- Rb2AsOF5 in I4mm, No. 107, v_O^{×} defect, 36-atom cell, from the pure elements: MACE-MPA-0+D3(BJ) (machine-learned potential) E_form 1.61 eV
- Ga3BNP3 in Amm2, No. 38, v_N^{×} defect, 48-atom cell, from the pure elements: GGA-PBEsol E_form 2.03 eV
- Cd5S2Se3 in Cm, No. 8, v_S^{×} defect (site 2 of 2), 30-atom cell, from the pure elements: GGA-PBEsol E_form 2.75 eV
- LiScPb2O6 in R3, No. 146, O_i^{×} defect, 40-atom cell, from the pure elements: optB88-vdW (remark: doubtful: it includes the strain energy of another functional's geometry) E_form 0.99 eV
- NiAu2Zn in P4/mmm, No. 123, Ni_Au^{×} defect, 32-atom cell, from the pure elements: HSE (remark: doubtful: it includes the strain energy of another functional's geometry) E_form 0.36 eV
- ScZrSi in P-62m, No. 189, v_Zr^{×} defect, 27-atom cell, from the pure elements: GGA-PBEsol E_form 2.85 eV
- Ba2YPdO6 in Fm-3m, No. 225, Ba_i^{×} defect, 40-atom cell, from the pure elements: HSE (remark: doubtful: it includes the strain energy of another functional's geometry) E_form 0.71 eV
- TaNb3V2C3 in P3m1, No. 156, Va_Nb^{×} defect (site 2 of 3), 36-atom cell, from the pure elements: GGA-PBEsol E_form 4.74 eV
- Sr2Rh4AgSn3 in P-4m2, No. 115, Ag_Rh^{×} defect (site 2 of 3), 30-atom cell, from the pure elements: SOGGA11 (remark: doubtful: it includes the strain energy of another functional's geometry) E_form 1.16 eV
- InGa2Al4N7 in R3m, No. 160, v_Al^{×} defect (site 3 of 4), 42-atom cell, from the pure elements: optB88-vdW (remark: doubtful: it includes the strain energy of another functional's geometry) E_form 8.91 eV
- La3Al4Si6 in P-3m1, No. 164, v_Al^{×} defect (site 1 of 2), 52-atom cell, from the pure elements: r²SCAN (remark: doubtful) E_form 1.26 eV
- Sc3SiC in Pm-3m, neutral O interstitial, 40-atom cell, from the pure elements: GAM (remark: doubtful: it includes the strain energy of another functional's geometry) E_form -3.10 eV
- HgZnTe2 in P1, neutral Te vacancy (site 2 of 6), 24-atom cell, from the pure elements: r2SCAN+D3(BJ)-ATM E_form 1.50 eV
- SrFeO2Cl in C2/m, No. 12, v_Fe^{×} defect, 30-atom cell, from the pure elements: HSE (remark: not the ground state; doubtful: it includes the strain energy of another functional's geometry) E_form 6.73 eV
- Zr3Co8Ni in Cm, No. 8, v_Co^{×} defect (site 2 of 4), 36-atom cell, from the pure elements: HSE (remark: doubtful: it includes the strain energy of another functional's geometry) E_form 1.84 eV
- Au3Ag7In2 in P3m1, No. 156, v_In^{×} defect (next to 6 Ag and 6 In), 48-atom cell, from the pure elements: r2SCAN+rVV10 (remark: doubtful) E_form -0.08 eV
- Sc2Zr2Ag in I4/mmm, neutral Ag vacancy, 25-atom cell, from the pure elements: GGA-PBEsol E_form 1.39 eV
- Y3AuAl3Si2 in P31m, No. 157, Si_i^{×} defect, 27-atom cell, from the pure elements: AM05 (remark: doubtful: it includes the strain energy of another functional's geometry) E_form 2.60 eV
- MgCd2Zn4Te7 in R3m, neutral Mg interstitial, 42-atom cell, from the pure elements: r2SCAN+rVV10 (remark: doubtful: it includes the strain energy of another functional's geometry) E_form 1.01 eV
- RhCu2Zn5 in C2/m, No. 12, v_Zn^{×} defect (next to 4 Cu, 2 Rh and 6 Zn), 32-atom cell, from the pure elements: BEEF-vdW (remark: doubtful: it includes the strain energy of another functional's geometry) E_form 0.72 eV
- Y2InSn2 in P4/mbm, No. 127, v_In^{×} defect, 30-atom cell, from the pure elements: PET-OMat-S (machine-learned potential) E_form 0.26 eV
- WMo3Se8 in Imm2, neutral Mo interstitial, 24-atom cell, from the pure elements: DFT-LDA (remark: doubtful: it includes the strain energy of another functional's geometry) E_form 2.79 eV
- Y2Ir4CuP3 in P-4m2, neutral Y vacancy, 40-atom cell, from the pure elements: GGA-PBEsol E_form 4.41 eV
- Cd6S2Se3Te in P3m1, No. 156, v_Cd^{×} defect (site 6 of 6), 48-atom cell, from the pure elements: r2SCAN+D3(BJ) (remark: doubtful) E_form 3.39 eV